Computed values

* HfZrO4 in Cmmm, +3% uniaxial strain along [100], other dimensions held: HSE06@PBE calculated bandgap energy 5.48 eV
* NaNbO$_2$ in P6$_3$/mmc, hexagonal: DFT (PBEsol) calculated bandgap energy 1.31 eV
* ilmenite MgSnO$_3$: DFT (PBE) calculated bandgap energy 2.87 eV [experiment: MgSnO3 (phase not stated): optical gap 3.38 eV (film, direct allowed, spray-deposited from 1:1 Mg:Sn solution, annealed at 500 C, Tauc plot)]
* CdZnSeTe in P3m1: B3PW91 calculated bandgap energy 0.96 eV
* TiSiC2 in P3m1, -1% biaxial strain in the (0001) plane: DFT (PBEsol) calculated bandgap energy 1.02 eV
* Na2ZnS2 in Ibam: HSE06@PBE calculated bandgap energy 3.39 eV
* tetragonal BaTiO$_3$ in P4mm, tetragonal: HSE06 hybrid DFT calculated bandgap energy 3.14 eV [experiment: band gap 3.3 eV (perovskite, approximate)]
* HfTiO$_4$ in I$\bar{4}$m2, tetragonal, under an applied pressure of 12 GPa: DFT (PBEsol) calculated bandgap energy 2.21 eV [experiment: HfTiO4 (orthorhombic, Pbcn): optical gap 3.42 eV (nanostructure, nanocrystalline sputtered film, allowed indirect transition, optical transmission)]
* Ga$_6$P$_4$SbAs in Cm, monoclinic, in the In$_6$P$_4$SbAs lattice: PBEsol+D3(BJ) calculated bandgap energy 0.00 eV
* Cd$_5$HgS$_3$Te$_3$ in P3m1, trigonal: B3LYP calculated bandgap energy 0.74 eV
* CsZn4As3 in P4/mmm, tetragonal: SCAN (remark: doubtful: the gap is so narrow that the bands may be crossed or inverted) calculated bandgap energy 0.07 eV
* pyrochlore Bi$_2$Sn$_2$O$_7$ in Fd$\bar{3}$m, cubic, uniaxial strain ∥ [001]: +2%: DFT (PBE) calculated bandgap energy 2.66 eV [experiment: unstrained Bi2Sn2O7 (phase not stated): optical gap 2.79 eV (powder, direct-transition Tauc plot, UV-vis diffuse reflectance)]
* Mg$_4$GaSb in R$\bar{3}$m, rhombohedral: DFT (PBEsol) calculated bandgap energy 0.00 eV
* SiGe11 in P3m1: HSE06 hybrid DFT (remark: doubtful: the step to a band edge, which was taken from another method's bands, may not hold here) calculated bandgap energy 0.17 eV
* MgIr$_2$Sn in Fm$\bar{3}$m, cubic: LAK calculated bandgap energy 0.00 eV
* NaAgCl$_2$ in R3m, rhombohedral: r2SCAN+D3(BJ) calculated bandgap energy 2.46 eV